Computed values

r2SCAN + transition-state theory with a kT/h prefactor run on a Si dangling bond (backed by three Si) near the interface of HfSiO4 on Si(001), 0.5 Å into the Si from interface 2, the lower (001) face of Si against HfSiO4, total charge 0, reaction: Si-Cl + H2O → Si-OH + HCl (remark: one path at one site in one model; more than one step, with one saddle converged; not checked against measurements) finished: log10 of the zero-point-corrected forward rate per second (at 125 °C) = -4.0, log10 of the zero-point-corrected forward rate per second (at 400 °C) = 3.1
r²SCAN run on amorphous In-Ga-Zn oxide (In:Ga:Zn = 1:1:2), Zn atom (bonded to 4 O; to 5 O without the defect; 3.64 Å from the defect) at an O vacancy with one H 3.7 Å away (charge -1; as H on metal; the missing O was bonded to 2 Ga and 1 Zn; the metals nearest to the vacant site are Zn at 1.4 Å, In at 1.9 Å, Zn at 2.3 Å, Ga at 3.0 Å and Zn at 3.3 Å) (remark: not checked against measurements; a learned potential made the glass; metals trap two of the electrons, and in HSE06 such forms are almost never as stable as charge +1; without the cell's charged background, about 0.2 eV higher per unit of positive charge; with the core hole its sign may differ) finished: initial-state Zn 1s binding-energy shift (relative to its element's mean in the defect-free film) = 0.05 eV, initial-state Zn 1s binding-energy shift (relative to the same atom without the defect) = 0.17 eV
HSE06 ΔSCF on r2SCAN geometries run on zinc-blende indium phosphide, Os substitutional on In, charge +1, atom: P with 1 Os at 2.27 Å and 3 In at 2.64 Å, 2.3 Å from the defect (remark: such values missed their lab check, which had only other elements; one k-point can split like atoms by about 0.3 eV) finished: core-level P 2p binding-energy shift (relative to the perfect crystal) = 0.68 eV
r2SCAN ΔSCF on r2SCAN+rVV10 geometries run on adsorbate-free Cu(111), C atom (bonded to 3 H and N; one of 2 alike) of intact adsorbed AlH3(NEtMe2), areal coverage of 1.14 per square nanometer (remark: not checked against measurements; at best metastable, as a reacted form is lower) finished: initial-state part of the C 1s shift (relative to C bonded to 3 H and N in gaseous AlH3(NEtMe2), after adding the adsorbate-free surface's work function) = 1.37 eV
r²SCAN run on wurtzite gallium nitride (P6_3mc), complex formed by a Cd substitutional on Ga and the N vacancy, most favourable atomic arrangement for each defect charge (remark: not checked against measurements) finished: lowest principal value of the elastic dipole (positive if it expands the crystal) (charge +2, Fermi level at the valence band top) = 13.7 eV, middle principal value of the elastic dipole (positive if it expands the crystal) (charge +2, Fermi level at the valence band top) = 18.7 eV, highest principal value of the elastic dipole (positive if it expands the crystal) (charge +2, Fermi level at the valence band top) = 22.2 eV
r²SCAN run on amorphous In-Ga-Zn-O (In:Ga:Zn = 2:1:3), Ga atom (bonded to 4 O; 3.54 Å from the defect) at an O vacancy (charge 0; the missing O was bonded to 1 Ga and 2 Zn; nearest metals Ga at 1.4 Å, Zn at 1.5 Å, Zn at 2.1 Å, Zn at 3.1 Å and In at 3.5 Å) (remark: not checked against measurements; a learned potential made the glass; with the core hole its sign may differ) finished: initial-state Ga 1s binding-energy shift (relative to its element's mean in the defect-free film) = 0.03 eV, initial-state Ga 1s binding-energy shift (relative to the same atom without the defect) = 0.20 eV
LAK on r2SCAN geometries run on amorphous In-Ga oxide (In:Ga = 1:5), Ga atom (bonded to 5 O; to 4 O without the defect; 3.92 Å from the defect) at an O vacancy (charge +2; the missing O was bonded to 1 In and 2 Ga; nearest metals In at 1.9 Å, Ga at 2.0 Å, Ga at 2.6 Å, Ga at 2.7 Å and In at 3.3 Å) (remark: such values missed their lab check; a learned potential made the glass; includes a lasting rearrangement of the glass) finished: quadrupole coupling C_Q of ⁷¹Ga = -27.6 MHz
r2SCAN+rVV10 run on isolated Ag adatom on Mo(110) under 1.5% biaxial tensile strain (remark: this method missed its lab check on metal adatoms) finished: adsorption energy from the free atom (negative if bound) = -3.061 eV
HISS run on N on Si's site near the interface of SiO2 on Si0.75Ge0.25(001) strained to Si, 2.4 Å deep in Si0.75Ge0.25, measured from interface 1 (remark: one site in one model; includes a wider rearrangement of the stack; the same calculation in HSE06 missed its lab check) finished: transition level above valence band of Si0.75Ge0.25 (+1/0) = 0.03 eV, transition level above valence band of Si0.75Ge0.25 (0/-1) = 0.95 eV
r2SCAN+rVV10 run on Ru adatom on pseudomorphic 2 ML Ti/Ta(110) (remark: not checked against measurements; the added element's arrangement is assumed) finished: hopping diffusion barrier in the easiest direction = 0.373 eV
r2SCAN ΔSCF on HSE06 geometries run on amorphous HfO2 on amorphous In3GaZn2O8, Hf atom (bonded to 6 O at 2.05 to 2.14 Å; 2.3 Å from the defect's centre; 1.2 Å into the amorphous HfO2 from the interface) at an O vacancy (charge +2; 0.7 Å into the amorphous In3GaZn2O8 from the interface) in a stack (remark: atoms' shifts narrowly missed their lab check; one small model of the interface; the frozen core made Hf's shifts 21% too large in test molecules) finished: core-level Hf 4f binding-energy shift (relative to the mean line inside the amorphous HfO2 without the defect) = 0.38 eV
one-shot HSE06 on r2SCAN+rVV10 orbitals and geometries run on a free-standing (011) film of 8 cation layers cut from polar orthorhombic (Pca21) HfO2, polar axis c, with 3 H2O taken up on each face per 37 Å² cell (remark: not checked against measurements; the bare film is only metastable; sensitive to the arrangement of H) finished: change in ionisation energy from the bare film (from the bulk band edge, mean of both faces) = 0.32 eV